Calculated properties

## amorphous mixed oxide of indium, gallium and zinc in the atomic proportions 3:2:1, In atom (bonded to 6 O; 3.29 Å from the defect) at an O vacancy with one H 3.5 Å away (charge -1; as H on metal; the missing O was bonded to 1 Ga and 3 Zn; the metals nearest to the vacant site are Zn at 1.5 Å, Ga at 1.7 Å, Zn at 2.0 Å, In at 3.3 Å and Ga at 3.5 Å)
DFT-r2SCAN results
remark: not checked against measurements; a learned potential made the glass; metals trap two of the electrons, and in HSE06 such forms are almost never as stable as charge +1; without the cell's charged background, about 0.2 eV higher per unit of positive charge; with the core hole its sign may differ
initial-state chemical shift of the In 1s binding energy from its mean in the defect-free film: 0.49 eV
In 1s binding energy shift without final-state effects, relative to the same atom in the absence of the defect: 0.17 eV

## tetragonal (P42/nmc) Hf0.5Zr0.5O2 with Ba on 6.25% of the cation sites and W on 6.25% of the cation sites, stress-free, one quasi-random Hf14Zr14Ba2W2O64 cell
DFT (LDA) results
remark: not checked against measurements; the tetragonal cell is distorted, and is tetragonal only on average
⟨ε∞⟩: 5.43

## the product complex of the gas-phase ligand exchange Co(Me-amd)2 + AlH3 → CoH(Me-amd) + AlH2(Me-amd), quartet; Me-amd: N,N'-dimethylacetamidinate
ωB97X-D3(BJ) results
Al–N distance (bond formed in the reaction): 1.89 Å
Al-N Mayer bond order (bond formed by the reaction): 0.81

## monoclinic gallium oxide, vacancy–zirconium complex (VGa–ZrGa), on the 4-fold O-coordinated Ga site (mean Ga–O 1.84 Å) and the 6-fold O-coordinated Ga site (mean Ga–O 2.00 Å), magnetic moment 1 μB in the -1 charge state and 0 μB in the -2 state, metastable configuration for charges -1 and -2
DD-r²SCAN results
remark: one charge is never the lowest (negative U); the host also self-traps holes; such barriers missed their lab check, and real ones can be far lower
Marcus hole-capture barrier, q = -2: 0.47 eV

## adsorbate-free Mo (110) facet, C atom (in C10H24N3W; bonded to 3 H and C; one of 6 alike) of reacted W(NtBu)2(NMe2)2 (split into C10H24N3W (on Mo) and C2H6N (on Mo)), at a coverage of 0.65/nm²
r²SCAN on r²SCAN+rVV10 geometries results
remark: other products may be lower
C Bader charge (ground state): 0.00 e
range (max − min) of C 1s shifts over like atoms in the initial-state approximation: 0.50 eV

## additional S atom in a-Ti37Al27C36, zero-point energy omitted, average of the model structures
RPBE on rescaled r²SCAN geometries results
remark: not checked against measurements; a site's energy may be too low, if the glass itself settled; a cell of the glass isn't fully settled; a most stable site has a host atom moved to another place, and a lower one may have been missed; the glass itself settled at a site, which makes this unsure; a learned potential made the glass
solution energy per atom at the energetically most favourable site, relative to spin-triplet S2(g): -1.71 eV

## baddeleyite (zirconia), germanium–fluorine complex (GeZr–FO), charge 0, spin 1/2, on the O site with 3 Zr at a mean 2.09 Å, about C1 symmetry, nucleus: F with 2 Zr at 2.10 to 2.22 Å, part of the defect, 2.48 Å from the atom with the most spin
PBEsol on HSE06 geometries results
remark: this charge is never the stable one; in a test radical the isotropic part was over 25% off the all-electron value
¹⁹F isotropic hfc constant: 259 MHz
¹⁹F axial hyperfine parameter (A∥ − a_iso)/2: 39.7 MHz

## Cl-covered Si(001)-2×1, band of the symmetric Si-Cl stretch of Cl bonded to Si (mixed with the Ge-Si stretch of Si bonded to three Cl and Ge; one mode per cell) at the reacting site after the step SiCl2(g) + Cl* → SiCl3* (at a surface Ge atom next to Ge), 2.4 nm² cell
DFT-PBEsol results
remark: not checked against measurements; the product may have lower forms
IR intensity per cell from the dynamic dipole normal to the surface: 19 km/mol

## ruthenium (No. 194), randomly distributed substitutional Br on Ru sites, 6.2 for every 100 atomic sites of the perfect crystal
DFT-PBEsol results
typical nearest-neighbour Br–Br separation: 3.49 Å
typical interatomic distance from bromine to the closest ruthenium atom: 2.51 Å
typical nearest-neighbour Ru–Ru separation: 2.59 Å

## α-quartz SiO2 (P3221), Ga on Si's site next to Zr on Si's site, charge 0, spin 1/2, about C1 symmetry, nucleus: Si with 4 O at 1.61 to 1.63 Å, 3.21 Å from the atom with the most spin
PBEsol on HSE06 geometries results
remark: HSE06, which gave the structure, may spread the hole too far; the isotropic part lacks core polarization
isotropic ²⁹Si hyperfine parameter A_iso: 0.68 MHz
anisotropic ²⁹Si hyperfine constant b (A∥ = a + 2b): -0.36 MHz

## Al3 Hf1 (No. 139), freestanding 0.94 nm (112) film, Al3Ti-type (D0₂₂), 4 atomic layers, at 300 K, current direction [1-10]
PBEsol + non-self-consistent spin-orbit coupling on rescaled r²SCAN geometries results
remark: not checked against measurements
ballistic-limit G/W: 4.20 G₀/nm
Sharvin conductance per unit area: 0.347 ×10¹⁵ S/m²
bulk-normalized ballistic conductance per area: 0.760
σ/σ_bulk in the constant relaxation time approximation with τ = τ_bulk: 0.370

## non-crystalline Hf2Si2O5N2, reaction Hf-O + HCl → Hf-Cl + H-O of one molecule with one Hf-O bond, at one 2.02 Å bond picked for a low transition state, with the attacked Hf bonded to 3 O and 2 N, and the leaving O to 1 Si and 1 Hf at an angle of 104° to the bond, with the molecule beside it, before it reacts
r²SCAN+rVV10 results
remark: a learned potential made the glass
d(Hf–O) between the attacked and leaving atoms: 2.03 Å
Hf(attacked)–Cl(molecule) distance: 3.15 Å
distance between the Cl of the molecule and the transferred H: 1.30 Å
distance between the leaving-group oxygen and the transferring hydrogen: 2.66 Å

## gaseous BMe2(NH2), name: aminodimethylborane
binary-encounter-Bethe (BEB) theory on G0W0 levels//ωB97X-D3(BJ) results
remark: this method missed its lab check
total electron ionization (EI) cross-section maximum: 11.2 Å²

## an extra Au atom in amorphous Si2N2O, Fermi level at mid-gap
PBEsol on r²SCAN geometries results
remark: not checked against measurements; a learned potential made the glass; no lower charge was tried
minimum-energy charge state q: -1 e

## clean mixed-dimer InP(001)-2×4, reaction As(CH3)3(g) → As(CH3)2* + CH3* (dissociative adsorption; As(CH3)2 goes to the P atom and CH3 to the In atom) at the two atoms of one dimer (bare In and bare P), 2.77 nm² supercell
HSE06-D3(BJ)//r²SCAN+rVV10 results
remark: its k-points omit Γ, so the gap may be too wide
calculated thin-slab band gap including surface states before the reaction: 1.69 eV
E_HOMO (slab, vs. vacuum, before reaction): -4.76 eV
pre-reaction slab LUMO (vs. vacuum): -3.08 eV
calculated thin-slab band gap with surface states for the activated complex: 1.31 eV
calculated HOMO–LUMO gap of the thin slab with adsorbed reaction products (including surface states): 1.70 eV

## ordered Mg0.25Zn0.75Se (No. 215), carbon replacing magnesium (CMg), ordered alloy
G0W0@r²SCAN + r²SCAN relaxation energies results
remark: the host's gap may be too narrow; not converged with the cell's size; not checked against measurements
(+2/+1) charge transition level above the VBM: 1.31 eV

## bare Co(0001), ordered monolayer of the phosphonic acid C6H6F9O3P (R-PO(OH)2 → RPO3H* + ½ H2, R = 1H,1H,2H,2H-perfluorohexyl), 2.72 molecules per nm², 1 per cell
r²SCAN+rVV10 on rev-vdW-DF2 geometries results
remark: this kind of calculation missed its lab check; such changes were mostly too negative
coating-induced work function change: -1.20 eV

## reactant complex of the gas-phase abstraction Rh(MeCp)(chd) + CH3 → Rh(cyclo[C(CH2)CHCHCHCH])(chd) + CH4, doublet; chd: 1,3-cyclohexadiene
PW6B95-D3(BJ)//ωB97X-D3(BJ) results
remark: not checked against measurements
H_rel (298 K, separated reactants as zero): -3.3 kJ mol⁻¹

## C5H6(ad) → C5H5(ad) + H(ad) on Ni2Al3(10-11) (Al-terminated)
harmonic transition-state theory on optB88-vdW//rev-vdW-DF2 results
remark: the same calculation in rev-vdW-DF2 missed its lab check on barriers
log10 of the forward rate constant in s⁻¹ at 200 °C: 7.1
log10 of the forward rate constant in s⁻¹ at 300 °C: 8.2
log10 of the forward rate constant in s⁻¹ at 400 °C: 9.0
log10 of the site-normalized backward rate constant in s⁻¹ at unit coverages, 300 °C: 4.9
common logarithm of the reaction probability per molecule striking the surface from the gas at 300 °C: 0.0

## fluorinated (001)-oriented m-HfO2 slab with 7.6 bridge-bonded F atoms per nm², surface Hf atom (bonded to 4 O and 2 F, and to O of the adsorbate; 1.1 Å below the adsorbate-free surface's top heavy atom) beside intact adsorbed O3, at a coverage of 0.95/nm²
r²SCAN ΔSCF on r²SCAN+rVV10 geometries results
remark: its lab check passed, but had no case like this; one of several forms of this termination; the surface is metastable, as it has a lower form; less sure for a transition metal in a compound
XPS chemical shift of Hf 4f7/2 from the substrate component: 0.16 eV
initial-state contribution to the Hf 4f7/2 core-level shift relative to the substrate peak: -0.11 eV
relaxation contribution to the Hf 4f7/2 chemical shift with respect to the substrate peak: 0.27 eV

## second reaction intermediate of aqueous-phase cleavage of Zr(OH)F2-OZr(OH)3, a ZrO2 cluster model, at the Zr-O bond by H2O2 with its O-O bond preserved, 3 further explicit waters, etchant at 1 mol/L, a path on which the metal first binds the new group; at this point: with the bond whole and a new group other than water on the metal
ωB97M-V/SMD//B3LYP-D4 results
Wiberg bond order (WBO) of the zirconium–oxygen bond to the leaving group: 0.79
IAO partial charge of the central Zr: 1.74 e
charge of the departing O atom in the intrinsic atomic orbital basis: -0.84 e

## polar Pca2₁ phase of ZrO2 with 6.25 cat.% In and compensating vacancies on 1.56% of O sites, film orientation (001), 0% biaxial strain, single quasi-random Zr30In2O63 supercell, lowest unconstrained path located for switching 32 formula units
HSE06 on r²SCAN+rVV10 geometries results
remark: not checked against measurements; its saddle is one of uniform reversal
ΔEsw (switching barrier): 31.0 meV per formula unit

## the aqueous cleavage of the Zr-O bond of Zr(OH)3-OZr(OH)3 (a cluster model of ZrO2) by H3PO4, 2 further explicit waters, etchant at 1 mol/L, a path on which the metal first binds the new group
ωB97M-V/SMD//B3LYP-D4 results
remark: this method missed its lab check; another path, with a much lower barrier, may be taken instead; the metal has fewer neighbors than in many solids, so may react far more easily than its film; the metal may hold too few waters; ωB97M-V's barriers on metals are below measured ones; forms with a further bridge, which can be much lower, were left out
electronic part (gas phase) of the Gibbs activation barrier at 25 °C: 200.8 kJ mol⁻¹
solvation part of ΔG_act (continuum model, T = 25 °C): -150.3 kJ mol⁻¹
zero-point energy contribution to the Gibbs free energy of activation at 25 °C: -1.1 kJ mol⁻¹
finite-temperature enthalpy correction to the Gibbs free energy barrier (without ZPVE) at 25 °C: -1.7 kJ mol⁻¹
−TΔS‡ at 25 °C: 2.8 kJ mol⁻¹

## gaseous PCl2(NEtMe), name: dichloro(ethylmethylamino)phosphine
binary-encounter-Bethe (BEB) theory on G0W0 levels//ωB97X-D3(BJ) results
remark: not checked against measurements
Maxwell-averaged electron ionisation rate coefficient ⟨σv⟩ at Te = 2 eV: 5e-16 m³/s
Maxwell-averaged electron ionisation rate coefficient ⟨σv⟩ at Te = 3 eV: 4.2e-15 m³/s
Maxwell-averaged electron ionisation rate coefficient ⟨σv⟩ at Te = 5 eV: 2.8e-14 m³/s
Maxwell-averaged electron ionisation rate coefficient ⟨σv⟩ at Te = 10 eV: 1.5e-13 m³/s

## tetragonal Hf0.5Zr0.5O2:Sc,P (P42/nmc, 9.38% Sc and 9.38% P relative to all cations), zero pressure, one Hf13Zr13Sc3P3O64 SQS
DFT-HSE06 results
remark: not checked against measurements; the tetragonal cell is distorted, and is tetragonal only on average
calculated energy gap (counting any defect levels): 5.69 eV

## gas-phase proton-transfer reaction Ga(CH3O)(CH3)2 + CH3OH → Ga(CH3O)2(CH3) + CH4
transition-state theory with Eckart tunneling on r²SCAN-D4//ωB97X-D3(BJ) results
remark: the same calculation in ωB97M-V missed its lab check on rates
log10 k at 100 °C (high-pressure limit, k in cm³ molecule⁻¹ s⁻¹): -19.0
log10 k at 200 °C (high-pressure limit, k in cm³ molecule⁻¹ s⁻¹): -18.1
log10 k at 300 °C (high-pressure limit, k in cm³ molecule⁻¹ s⁻¹): -17.4
log10 k at 400 °C (high-pressure limit, k in cm³ molecule⁻¹ s⁻¹): -16.9

## amorphous In-Ga oxide (In:Ga = 1:1), O atom (bonded to 4 In; to 3 In without the defect; 3.42 Å from the defect) at an O vacancy (charge +2; the missing O was bonded to 3 In and 1 Ga; nearest metals In at 2.4 Å, In at 2.4 Å, Ga at 2.5 Å, In at 2.6 Å and Ga at 3.1 Å)
DFT-r2SCAN results
remark: such values missed their lab check; a learned potential made the glass; includes a lasting rearrangement of the glass
¹⁷O quadrupole coupling constant (C_Q): 1.62 MHz
electric-field-gradient (EFG) asymmetry η: 0.34

## atomic N adsorbed on GaAs(100)-(2×2), ending in As dimers with one H each, coverage 0.78 per nm², reacted: NH (with H from the surface, on As and Ga)
HSE06-D3//r²SCAN+rVV10 results
remark: not checked against measurements; other products may be lower
reactive adsorption energy from the gas (negative if exothermic): -4.33 eV

## near-interface V_O–H defect in the HfO2/GaN(0001) stack, amorphous HfO2 on GaN(0001) (Ga face), interface no. 1, 0.8 Å from the interface into the HfO2
DFT-r2SCAN results
remark: one site in one model; includes a wider rearrangement of the stack; a lower structure may be missing; not checked against measurements
H binding energy relative to the gas-phase atom (positive when bound, EF midway between the VBM and CBM of GaN): 3.42 eV

## tellurium-for-sulfur substitution paired with a neighbouring sulfur vacancy within the same sulfur sublayer of free-standing 1L 2H-MoS2
DFT-HSE06 results
stable charge state at midgap Fermi level: 0.00 e
stable charge state, max.: 0.00 e
minimum stable charge state: -1 e

## 4H-silicon carbide, carbon–chlorine complex (C_i–Cl_C), C(h) site, total magnetization 1 μ_B (q = 0) and 0 μ_B (q = -1)
DD-r²SCAN results
remark: it has rearranged away from the named sites; such values missed their lab check
full width at half maximum of the emission band at 0 K for hole capture at charge -1: 0.48 eV

## amorphous indium gallium oxide with an atomic In:Ga ratio of 1:2, O atom (neighbours Ga at 1.85 Å (which has 4 O), In at 2.10 Å (5 O), In at 2.16 Å (5 O)), quenched sample no. 5, free of defects
LAK ΔSCF on r²SCAN geometries results
remark: not checked against measurements; a learned potential made the glass
EB(O 1s) − ⟨EB(O 1s, defect-free film)⟩: 0.27 eV